Simulation summary

PET-OMat-S (machine-learned potential) run on (110)-oriented zincblende SiGe surface in F-43m, 3.9-Å-thick slab passivated with hydrogen finished: γ (relative to bulk and molecular H2) = 0.150 J/m²